Simulation summary

Q: What does r2SCAN+rVV10 give for Au2InSbSe4 (space group P1)?
A: The occupation n_5d per Au atom is 9.6, the Au 5d-band center vs. VBM (occupied states) is -3.29 eV, the occupation n_5s per In atom is 1.1, the In 5s-band center vs. VBM (occupied states) is -6.13 eV, the occupation n_5p per In atom is 1.6 and the occupation n_5s per Sb atom is 1.9.

Q: What does r2SCAN+rVV10 give for Na$_{3}$ScU$_{2}$Te$_{6}$ (space group C2/m)?
A: The occupation n_3d per Sc atom is 1.6, the Sc 3d-band center vs. VBM (occupied states) is -2.78 eV, the occupation n_6d per U atom is 2.1, the occupation n_5f per U atom is 3.2, the U 5f-band center vs. VBM (occupied states) is -0.26 eV and the occupation n_5s per Te atom is 1.7.

Q: What does DFT-r2SCAN give for Zr$_{2}$Pt$_{9}$In (space group P4/mmm)?
A: The occupation n_5p per In atom is 2.1 and the indium 5p band centre (filled states only, Fermi level at zero) is -4.76 eV.

Q: What does r2SCAN+rVV10 give for C13H7CdNO5 (space group P-1)?
A: The occupation n_2p per N atom is 3.2, the N 2p-band center vs. VBM (occupied states) is -6.93 eV, the occupation n_1s per H atom is 0.7, the H 1s-band center vs. VBM (occupied states) is -6.10 eV, the occupation n_4d per Cd atom is 10 and the Cd 4d-band center vs. VBM (occupied states) is -6.40 eV.

Q: What does DFT-r2SCAN give for LaRh$_{2}$Al$_{5}$ (space group Immm)?
A: The occupation n_3p per Al atom is 2.0 and the aluminum 3p band centre (filled states only, Fermi level at zero) is -3.31 eV.

Task: estimate the r2SCAN+rVV10 result for CuTi$_{2}$Te$_{4}$ (space group Fd$\bar{3}$m).
Answer: occupation n_3d per Cu atom 9.8, copper 3d band centre (filled states only, Fermi level at zero) -2.81 eV, occupation n_3d per Ti atom 2.8, titanium 3d band centre (filled states only, Fermi level at zero) -2.18 eV, occupation n_5s per Te atom 1.8 and tellurium 5s band centre (filled states only, Fermi level at zero) -11.52 eV

Task: estimate the DFT-r2SCAN result for K$_{2}$Li$_{2}$P$_{2}$O$_{7}$ (space group C2/c).
Answer: occupation n_3p per K atom 6.0, K 3p-band center vs. VBM (occupied states) -11.15 eV, occupation n_3p per P atom 1.1, P 3p-band center vs. VBM (occupied states) -4.74 eV, occupation n_2p per O atom 5.1 and O 2p-band center vs. VBM (occupied states) -2.38 eV

Q: What does DFT-r2SCAN give for BaIrCuGa2 (space group P4/mmm)?
A: The occupation n_4s per Ga atom is 1.4, the gallium 4s band centre (filled states only, Fermi level at zero) is -6.61 eV, the occupation n_4p per Ga atom is 2.3 and the gallium 4p band centre (filled states only, Fermi level at zero) is -3.03 eV.

Q: What does DFT-r2SCAN give for BaAu$_{2}$GaSn (space group P4/nmm)?
A: The occupation n_4p per Ga atom is 2.5, the gallium 4p band centre (filled states only, Fermi level at zero) is -3.01 eV, the occupation n_5s per Sn atom is 1.7, the tin 5s band centre (filled states only, Fermi level at zero) is -7.15 eV, the occupation n_5p per Sn atom is 3.0 and the tin 5p band centre (filled states only, Fermi level at zero) is -2.90 eV.

Task: estimate the r2SCAN+rVV10 result for PbZn$_{2}$Br$_{6}$ (space group C2/c).
Answer: occupation n_6s per Pb atom 2.0, Pb 6s-band center vs. VBM (occupied states) -6.45 eV, occupation n_6p per Pb atom 1.4, occupation n_3d per Zn atom 10, Zn 3d-band center vs. VBM (occupied states) -5.85 eV and occupation n_4p per Br atom 5.5

Task: estimate the DFT-r2SCAN result for La$_{2}$GaAl$_{7}$ (space group P$\bar{4}$m2).
Answer: occupation n_4p per Ga atom 2.1, gallium 4p band centre (filled states only, Fermi level at zero) -3.72 eV, occupation n_3p per Al atom 2.1 and aluminum 3p band centre (filled states only, Fermi level at zero) -3.52 eV

Q: What does DFT-r2SCAN give for Sc$_{2}$RhAl$_{3}$ (space group P6$_{3}$/mmc)?
A: The occupation n_3d per Sc atom is 1.8, the scandium 3d band centre (filled states only, Fermi level at zero) is -1.77 eV, the occupation n_4d per Rh atom is 8.4, the rhodium 4d band centre (filled states only, Fermi level at zero) is -2.92 eV, the occupation n_3p per Al atom is 2.5 and the aluminum 3p band centre (filled states only, Fermi level at zero) is -3.19 eV.

Q: What does DFT-r2SCAN give for LaPdAuGa$_{2}$ (space group P4/nmm)?
A: The occupation n_5d per La atom is 2.0, the lanthanum 5d band centre (filled states only, Fermi level at zero) is -2.54 eV, the occupation n_4f per La atom is 0.2, the lanthanum 4f band centre (filled states only, Fermi level at zero) is -1.90 eV, the occupation n_4d per Pd atom is 9.2 and the palladium 4d band centre (filled states only, Fermi level at zero) is -3.34 eV.

Q: What does r2SCAN+U give for Y$_{2}$Co(SO$_{4}$)$_{2}$(TeO$_{3}$)$_{2}$ (space group P$\bar{1}$)?
A: The occupation n_4d per Y atom is 1.1, the Y 4d-band center vs. VBM (occupied states) is -4.07 eV, the occupation n_3d per Co atom is 7.2, the Co 3d-band center vs. VBM (occupied states) is -2.26 eV, the occupation n_5s per Te atom is 1.3 and the Te 5s-band center vs. VBM (occupied states) is -8.33 eV.

Task: estimate the DFT-r2SCAN result for LaCoAl$_{5}$ (space group P4/mmm).
Answer: occupation n_5d per La atom 3.0, lanthanum 5d band centre (filled states only, Fermi level at zero) -2.43 eV, occupation n_4f per La atom 0.1, lanthanum 4f band centre (filled states only, Fermi level at zero) -1.51 eV, occupation n_3d per Co atom 8.0 and cobalt 3d band centre (filled states only, Fermi level at zero) -1.72 eV

Q: What does DFT-r2SCAN give for EuRh3B2 (space group P6/mmm)?
A: The occupation n_5d per Eu atom is 1.7, the europium 5d band centre (filled states only, Fermi level at zero) is -3.35 eV, the occupation n_4f per Eu atom is 6.8, the europium 4f band centre (filled states only, Fermi level at zero) is -0.44 eV, the occupation n_4d per Rh atom is 8.2 and the rhodium 4d band centre (filled states only, Fermi level at zero) is -3.37 eV.

Task: estimate the DFT-r2SCAN result for IrPd3In4 (space group P4/mmm).
Answer: occupation n_5p per In atom 2.1 and indium 5p band centre (filled states only, Fermi level at zero) -4.20 eV

Q: What does DFT-r2SCAN give for TaVIrPt (space group Pmmm)?
A: The occupation n_5d per Pt atom is 8.8 and the platinum 5d band centre (filled states only, Fermi level at zero) is -4.49 eV.

Task: estimate the DFT-r2SCAN result for Sc$_{5}$Sn$_{2}$Sb$_{2}$ (space group Cmce).
Answer: occupation n_3d per Sc atom 1.9, scandium 3d band centre (filled states only, Fermi level at zero) -1.92 eV, occupation n_5s per Sn atom 1.4, tin 5s band centre (filled states only, Fermi level at zero) -7.90 eV, occupation n_5p per Sn atom 3.3 and tin 5p band centre (filled states only, Fermi level at zero) -2.59 eV

Q: What does DFT-r2SCAN give for Ba$_{3}$Yb$_{2}$O$_{5}$Cl$_{2}$ (space group I4/mmm)?
A: The occupation n_5p per Ba atom is 5.9, the Ba 5p-band center vs. VBM (occupied states) is -11.93 eV, the occupation n_5d per Yb atom is 1.3, the Yb 5d-band center vs. VBM (occupied states) is -2.77 eV, the occupation n_4f per Yb atom is 13 and the Yb 4f-band center vs. VBM (occupied states) is -1.36 eV.

Task: estimate the DFT-r2SCAN result for BaPbO$_{2}$ (space group P2$_{1}$/c).
Answer: occupation n_5p per Ba atom 5.9, Ba 5p-band center vs. VBM (occupied states) -11.82 eV, occupation n_6s per Pb atom 1.6, Pb 6s-band center vs. VBM (occupied states) -6.34 eV, occupation n_6p per Pb atom 1.3 and Pb 6p-band center vs. VBM (occupied states) -2.60 eV

Q: What does DFT-r2SCAN give for Rb$_{3}$Ag(SeO$_{4}$)$_{2}$ (space group P$\bar{3}$m1)?
A: The occupation n_2p per O atom is 5.0 and the O 2p-band center vs. VBM (occupied states) is -2.40 eV.

Q: What does DFT-r2SCAN give for Ir$_{2}$FeGa (space group I4/mmm)?
A: The occupation n_4p per Ga atom is 2.5 and the gallium 4p band centre (filled states only, Fermi level at zero) is -5.22 eV.

Q: What does r2SCAN+U give for La$_{2}$ZnMoO$_{6}$ (space group P$\bar{1}$)?
A: The occupation n_4d per Mo atom is 3.7, the Mo 4d-band center vs. VBM (occupied states) is -3.73 eV, the occupation n_2p per O atom is 4.9 and the O 2p-band center vs. VBM (occupied states) is -3.54 eV.

Q: What does DFT-r2SCAN give for LaY$_{3}$Co (space group Pm$\bar{3}$m)?
A: The occupation n_3d per Co atom is 8.0 and the cobalt 3d band centre (filled states only, Fermi level at zero) is -1.91 eV.

Task: estimate the DFT-r2SCAN result for TaIrGa (space group P$\bar{6}$m2).
Answer: occupation n_5d per Ta atom 4.0, tantalum 5d band centre (filled states only, Fermi level at zero) -2.81 eV, occupation n_5d per Ir atom 7.9, iridium 5d band centre (filled states only, Fermi level at zero) -3.39 eV, occupation n_4s per Ga atom 1.1 and gallium 4s band centre (filled states only, Fermi level at zero) -7.50 eV

Task: estimate the DFT-r2SCAN result for Sc$_{2}$Pt$_{4}$GeSi (space group Amm2).
Answer: occupation n_4p per Ge atom 3.0, germanium 4p band centre (filled states only, Fermi level at zero) -4.65 eV, occupation n_3p per Si atom 2.9 and silicon 3p band centre (filled states only, Fermi level at zero) -4.85 eV

Task: estimate the DFT-r2SCAN result for KCuFeS2 (space group I-4m2).
Answer: occupation n_3p per K atom 6.0, K 3p-band center vs. VBM (occupied states) -15.27 eV, occupation n_3d per Cu atom 9.7, Cu 3d-band center vs. VBM (occupied states) -3.09 eV, occupation n_3d per Fe atom 6.5 and Fe 3d-band center vs. VBM (occupied states) -3.31 eV

Task: estimate the DFT-r2SCAN result for TaRuGa (space group P$\bar{6}$2m).
Answer: occupation n_5d per Ta atom 3.8, tantalum 5d band centre (filled states only, Fermi level at zero) -2.76 eV, occupation n_4d per Ru atom 7.3, ruthenium 4d band centre (filled states only, Fermi level at zero) -2.77 eV, occupation n_4s per Ga atom 1.1 and gallium 4s band centre (filled states only, Fermi level at zero) -7.40 eV

Q: What does DFT-r2SCAN give for Ta3VGa2C2 (space group P3m1)?
A: The occupation n_5d per Ta atom is 3.9, the tantalum 5d band centre (filled states only, Fermi level at zero) is -3.70 eV, the occupation n_3d per V atom is 3.9, the vanadium 3d band centre (filled states only, Fermi level at zero) is -2.56 eV, the occupation n_4s per Ga atom is 1.1 and the gallium 4s band centre (filled states only, Fermi level at zero) is -6.80 eV.

Task: estimate the r2SCAN+rVV10 result for C$_{8}$H$_{11}$BF$_{4}$N$_{6}$O$_{2}$ (space group P$\bar{1}$).
Answer: occupation n_2p per O atom 4.7, O 2p-band center vs. VBM (occupied states) -3.37 eV, occupation n_2p per N atom 3.7, N 2p-band center vs. VBM (occupied states) -5.33 eV, occupation n_2p per F atom 5.6 and F 2p-band center vs. VBM (occupied states) -4.31 eV

Q: What does r2SCAN+U give for Ba$_{4}$MnSb$_{3}$O$_{12}$ (space group Im$\bar{3}$m)?
A: The occupation n_5p per Sb atom is 1.1, the antimony 5p band centre (filled states only, Fermi level at zero) is -7.39 eV, the occupation n_2p per O atom is 5.1 and the oxygen 2p band centre (filled states only, Fermi level at zero) is -4.88 eV.